monoclinic Sn2CdHgTe4 [P2/m, #10]
functional: BLYP
calculated electronic band gap: 0.00 eV

orthorhombic Sc2TaNbO8 [Pnc2, #30]
functional: r2SCAN meta-GGA
mean atomic volume: 11.6 Å^3/atom

rhombohedral InGaCrAlO6 [R3, #146], parallel (FM) spin order
functional: r2SCAN meta-GGA
net magnetic moment μ: 0.30 Bohr magnetons per atom

Ba2CuAgSb2 [P-6m2], +2% uniaxial strain along [11-20]
functional: PET-MAD-S 1.6 (machine-learned potential)
mean atomic volume: 30.9 Å^3/atom

rhombohedral Mg2HfAu2Ga2 [R-3m, #166]
functional: vdW-DF-cx
remark: doubtful: it includes the strain energy of another functional's geometry
formation energy per atom: -0.41 eV/atom

Sc4SnBiTe2 [P2/m]
functional: r2SCAN meta-GGA
crystal density: 6.073 g cm⁻³
average nearest-neighbor distance: 2.927 Å
lattice parameter a: 7.262 Å
cell length b: 4.185 Å
unit-cell edge length c: 7.276 Å
lattice angle β of the conventional cell: 109.4 degrees

β-MoB, [010] axis strained uniaxially by +0.8%
functional: r2SCAN meta-GGA
remark: doubtful: the k-mesh, or the interpolation on it, may be too coarse
near-Fermi-level density of states (DOS, window half-width ≈ 0.2 eV): 0.438 states/eV per atom
Fermi-surface average of vF: 5.921 10⁵ m/s

orthorhombic InGa2NAs2 [Imm2, #44]
functional: GGA-PBEsol
formation energy per atom: -0.10 eV/atom

monoclinic CuHg2InSe4 [Cm, #8]
functional: r2SCAN meta-GGA
formation energy per atom: -0.38 eV/atom

VTi2Si2C5 [P3m1]
functional: GGA-PBEsol
near-Fermi-level density of states (DOS, window half-width ≈ 0.2 eV): 0.520 states/eV per atom
shear modulus (VRH average): 63.03 GPa
isotropic Young's modulus in the Voigt–Reuss–Hill (VRH) scheme: 170.5 GPa
elastic constant C11: 330.9 GPa
elastic constant C12: 132.7 GPa
elastic constant C13: 127.4 GPa

orthorhombic Lu2S2Te [Immm, #71]
functional: r2SCAN meta-GGA
mean atomic volume: 28.2 Å^3/atom

cubic Ba4AsSe3 [Pm-3m, #221]
functional: GGA-PBEsol
remark: without LO-TO splitting
ω_max(Γ): 131 cm^-1

trigonal Ta3Nb2CrC6 [P3m1, #156], [1-100] axis strained uniaxially by -1.5%
functional: optB86b-vdW
near-Fermi-level density of states (DOS, window half-width ≈ 0.4 eV): 0.403 states/eV per atom
spin polarization around the Fermi energy: 15.53 %
maximum local spin moment: 1.708 μ_B

rhombohedral Zr2Ti2CN3 [R3m, #160], [0001] axis strained uniaxially by +1.2%
functional: GGA-PBEsol
near-Fermi-level density of states (DOS, window half-width ≈ 0.2 eV): 0.339 states/eV per atom
strain energy per atom: 1.775 meV atom⁻¹
applied uniaxial stress (σ > 0 for tension): 4.575 GPa

cubic ReW3O12 [Im-3m, #229]
functional: GGA-PBEsol
formation energy per atom: -2.06 eV/atom

trigonal TlCaSbCl6 [P312, #149]
functional: DFT-LDA
remark: doubtful: it relaxed to a cell whose proportions differ from the given one's by over 8%
formation energy per atom: -1.56 eV/atom

monoclinic Zr2Fe2Cu [C2/c, #15]
functional: r2SCAN meta-GGA
mean atomic volume: 15.4 Å^3/atom

trigonal Pb4Mg2Se5Te [P-3m1, #164], lattice parameters set to Pb4Cd2Se5Te values
functional: GGA-PBEsol
shear modulus (VRH average): 28.05 GPa
isotropic Young's modulus in the Voigt–Reuss–Hill (VRH) scheme: 71.09 GPa
elastic constant C11: 82.82 GPa
elastic constant C12: 30.66 GPa
elastic constant C13: 37.74 GPa

orthorhombic TaVIr10 [Imm2, #44]
functional: r2SCAN meta-GGA
maximum first-shell Ta–neighbour separation r_max: 2.777 Å

SmNiRuGe2 [I-4m2], at 4.5 GPa
functional: GGA-PBEsol
near-Fermi-level density of states (DOS, window half-width ≈ 0.2 eV): 1.990 states/eV per atom
spin polarization around the Fermi energy: 77.84 %
maximum local spin moment: 5.529 μ_B

monoclinic Cs3RhF6 [C2/m, #12], [010] axis strained uniaxially by -1%
functional: r2SCAN meta-GGA
lattice parameter a: 11.40 Å
cell length b: 6.459 Å
unit-cell edge length c: 6.941 Å
crystal density: 4.810 g cm⁻³
average nearest-neighbor distance: 2.280 Å
minimum first-shell coordination distance d_min of Rh: 1.993 Å

GaBiO [R-3m]
functional: HSE06 hybrid DFT
calculated electronic band gap: 0.00 eV

monoclinic Cu2NiO2 [C2/c, #15], magnetic ordering: 90° spiral
functional: GGA-PBEsol
maximum local spin moment: 1.286 μ_B
relative energy E_rel (ferromagnetic start = 0): 18.00 meV per Ni atom

rhombohedral Cd2Hg5S4Se3 [R3m, #160]
functional: Stillinger-Weber (force field)
elastic constant C44: 22.89 GPa
Voigt-Reuss-Hill Poisson ratio ν_VRH: 0.315
longitudinal wave speed cL in a polycrystal: 3.620 km/s
polycrystalline transverse sound velocity: 1.881 km/s
Debye temperature ΘD from the average sound velocity: 210.9 K